short-circuited Mo(110)/wurtzite Al₀.₆₇Sc₀.₃₃N(0001)/Mo(110) capacitor, 8 cation planes thick, ordered alloy with zigzag chains of the rarer cation, bcc Mo strained to fit the film, abrupt single-domain model, polarized from bottom to top, with one N moved from the film's outermost layer into the electrode at the bottom interface, one per 83 Å², neutral cell
functional: LDA on r2SCAN+rVV10 geometries
remark: not checked against measurements; includes a change in the film far from the defect; includes a slide or shear of the stack
energy to move that N into the electrode: 1.09 eV

a shorted capacitor of wurtzite Al0.67Sc0.33N (0001) between Ir(111) electrodes, 8 cation planes thick, ordered alloy with zigzag chains of the rarer cation, fcc Ir strained to fit the film, abrupt single-domain model, polarized from bottom to top, with one N moved from the film's outermost layer into the electrode at the bottom interface, one per 55 Å², neutral cell
functional: PBEsol on r2SCAN+rVV10 geometries
remark: not checked against measurements
energy to move that N into the electrode: 2.54 eV

short-circuited Rh(111)/wurtzite Al₀.₆₇Sc₀.₃₃N(0001)/Rh(111) capacitor, 8 cation planes thick, ordered alloy with zigzag chains of the rarer cation, fcc Rh strained to fit the film, abrupt single-domain model, polarized from bottom to top, with one N moved from the film's outermost layer into the electrode at the bottom interface, one per 83 Å², neutral cell
functional: PBEsol with a finer k-mesh on r2SCAN+rVV10 geometries
remark: not checked against measurements
energy to move that N into the electrode: 2.16 eV